First-principles data

amorphous InGaZnO4 with a low mass density of 5.24 g cm⁻³, O atom (bonded to 1 Ga and 2 Zn; 3.82 Å from the defect) at an O vacancy (charge +2; the missing O was bonded to 2 In, 1 Ga and 1 Zn; nearest metals Zn at 1.9 Å, Ga at 2.0 Å, In at 2.3 Å, In at 3.1 Å and In at 3.6 Å) by r2SCAN (remark: such values missed their lab check; a learned potential made the glass; includes a lasting rearrangement of the glass) => ¹⁷O quadrupolar coupling constant C_Q 4.11 MHz, EFG asymmetry parameter η 0.46
MoF6 on amorphous Al2O3 bearing 7.2 nm⁻² F, non-dissociative adsorption, θ = 0.90 nm⁻² by HSE06-D3//r²SCAN+rVV10 (remark: not checked against measurements; one small patch, and a learned potential made the glass; the surface is metastable, as it has a lower form; at best metastable, as a reacted form is lower in r2SCAN+rVV10) => E_slab+ads − E_slab − E_ads,free -0.73 eV
outward diffusion of O at the Ni/Si-terminated NiSi(111) surface, axes b < a < c, the most weakly bound atom of an adsorbed layer of 5.2 O atoms/nm² (4 per cell), with the others left on the surface, from its most stable site 2.15 to 4.3 Å deep to that up to 2.15 Å deep by RPBE on rescaled rev-vdW-DF2 geometries (remark: not checked against measurements; the layer reconstructs the surface, and other reconstructions may be lower; a lower route may have been missed) => energy barrier for the entire pathway, neglecting zero-point vibrational energy 0.94 eV
the gas-phase dissociative ionization e⁻ + Zn(allyl)Cl → ZnCl + allyl⁺ + 2 e⁻ by PBE0-D3(BJ)//ωB97X-D3(BJ) (remark: not checked against measurements) => Eth (thermochemical, 0 K) 10.54 eV
amorphous In-Zn oxide (In:Zn = 2:1), In atom (bonded to 4 O and 1 H; to 6 O without the defect; 2.02 Å from the defect) at an O vacancy holding one H (charge -1; as H on metal; the missing O was bonded to 3 In; nearest metals In at 2.0 Å, In at 2.0 Å, In at 2.2 Å, In at 3.3 Å and In at 3.8 Å) by HSE06 on r²SCAN geometries (remark: such values missed their lab check, which had only other elements; a learned potential made the glass; the structure isn't a minimum in HSE06; it may ionize in a larger cell; metals trap two of the electrons, and in HSE06 such forms are almost never as stable as charge +1; includes a lasting rearrangement of the glass) => QCC C_Q for In-115 -168 MHz
polar orthorhombic ZrO2 with both Si substitution (6.25% of cation sites) and uncompensated O-site vacancies (1.56% of O sites), stress-free, one SQS (Zr30Si2O63), homogeneous switching, polar layers become spacers and spacers become polar by LDA (remark: the same calculation in r2SCAN+rVV10 missed its lab check; real films switch at far lower fields) => intrinsic coercive field for forward switching, from the steepest slope of the energy path 13.6 MV/cm, Ec (intrinsic, max. path slope, backward) 6.5 MV/cm
zinc-blende boron nitride, silicon incorporated on the boron sublattice, chemical potentials referenced to the elemental phases by r²SCAN with HSE06 band edges (remark: not checked against measurements) => formation energy with the Fermi level at midgap 2.84 eV, favored charge state for the Fermi level at the gap center 1 e
t-ZrO2 (112) slab in vacuum (P42/nmc, 8 cation layers), O exchanged for NH on both surfaces at 3 per 37 Å² each, indexed to lattice parameters 3.6, 3.6 and 5.2 Å by r²SCAN+rVV10 (remark: not checked against measurements) => average bond length d_avg in cation layer 1 from the surface (mean of both sides of the slab) 2.147 Å, average bond length d_avg in cation layer 2 from the surface (mean of both sides of the slab) 2.148 Å, average bond length d_avg in cation layer 3 from the surface (mean of both sides of the slab) 2.176 Å, average bond length d_avg in cation layer 4 from the surface (mean of both sides of the slab) 2.150 Å